DFT results

HSE06 gives LaY3O6 (space group Ia-3) an electronic permittivity of 3.61, a lowest optical vibration at Γ of 75 cm⁻¹ and a highest vibration at Γ, with the longitudinal shift of 611 cm⁻¹. r2SCAN predicts that zirconium molybdate (space group C2/m) has an electronic permittivity of 4.22. r2SCAN gives dehydroxylated pyrophyllite (Al2Si4O11) (space group P-1) an electronic permittivity of 2.37. HSE06, on the structure from r2SCAN+U predicts that MnZr(BO3)2 (space group R-3) has an electronic permittivity of 3.48. r2SCAN gives gamma-yttrium pyrosilicate an electronic permittivity of 3.09, a lowest optical vibration at Γ of 68 cm⁻¹ and a highest vibration at Γ, with the longitudinal shift of 1151 cm⁻¹. r2SCAN gives stibioclaudetite (SbAsO3) an electronic permittivity of 4.30. r2SCAN predicts that Ca2Ge7O16 (space group P-4b2) has an electronic permittivity of 3.30, a lowest optical vibration at Γ of 43 cm⁻¹ and a highest vibration at Γ, with the longitudinal shift of 882 cm⁻¹. HSE06 predicts that calcite-type gallium borate (space group R-3c) has an electronic permittivity of 3.36, a lowest optical vibration at Γ of 220 cm⁻¹ and a highest vibration at Γ, with the longitudinal shift of 1444 cm⁻¹. HSE06 gives Sc2SnO5 (space group C2/c) an electronic permittivity of 3.57, a lowest optical vibration at Γ of 115 cm⁻¹ and a highest vibration at Γ, with the longitudinal shift of 824 cm⁻¹. r2SCAN+U gives Pb2WO5 (space group C2/m) an electronic permittivity of 4.20, a lowest optical vibration at Γ of 31 cm⁻¹ and a highest vibration at Γ, with the longitudinal shift of 946 cm⁻¹. r2SCAN gives G-lanthanum disilicate (space group P2_1/c) an electronic permittivity of 3.22, a lowest optical vibration at Γ of 61 cm⁻¹ and a highest vibration at Γ, with the longitudinal shift of 1123 cm⁻¹. r2SCAN gives La2Si3O9 (space group P6_3/m) an electronic permittivity of 2.98, a lowest optical vibration at Γ of 71 cm⁻¹ and a highest vibration at Γ, with the longitudinal shift of 1088 cm⁻¹. HSE06, on the structure from r2SCAN gives LiGdO2 (space group Pnma) an electronic permittivity of 3.52. r2SCAN predicts that Zn3Te2Se (space group Cc) has an electronic permittivity of 7.43. B3LYP gives Ba7MgTa16O48 (space group Cm) an electronic permittivity of 3.49. r2SCAN gives scheelite-type barium tungstate (space group I4_1/a) an electronic permittivity of 3.27, a lowest optical vibration at Γ of 62 cm⁻¹ and a highest vibration at Γ, with the longitudinal shift of 938 cm⁻¹. HSE06 predicts that Ag2Nb4O11 (space group Cc) has an electronic permittivity of 5.35, a lowest optical vibration at Γ of 31 cm⁻¹ and a highest vibration at Γ, with the longitudinal shift of 909 cm⁻¹. r2SCAN gives BaBi2O4 (space group C2/m) an electronic permittivity of 4.69. HSE06 predicts that zircon-type yttrium orthovanadate has an electronic permittivity of 3.75, a lowest optical vibration at Γ of 105 cm⁻¹ and a highest vibration at Γ, with the longitudinal shift of 990 cm⁻¹. r2SCAN gives barium zincate (space group Cmcm) an electronic permittivity of 4.13, a lowest optical vibration at Γ of 83 cm⁻¹ and a highest vibration at Γ, with the longitudinal shift of 661 cm⁻¹. r2SCAN predicts that ilmenite magnesium metastannate has an electronic permittivity of 3.57, a lowest optical vibration at Γ of 160 cm⁻¹ and a highest vibration at Γ, with the longitudinal shift of 693 cm⁻¹. HSE06 gives delafossite AgScO2 an electronic permittivity of 4.79, a lowest optical vibration at Γ of 95 cm⁻¹ and a highest vibration at Γ, with the longitudinal shift of 700 cm⁻¹. HSE06 predicts that Bi3ScO6 (space group R-3) has an electronic permittivity of 4.93, a lowest optical vibration at Γ of 48 cm⁻¹ and a highest vibration at Γ, with the longitudinal shift of 648 cm⁻¹. HSE06 gives Pr2Te4O11 (space group C2/c) an electronic permittivity of 3.92, a lowest optical vibration at Γ of 33 cm⁻¹ and a highest vibration at Γ, with the longitudinal shift of 840 cm⁻¹.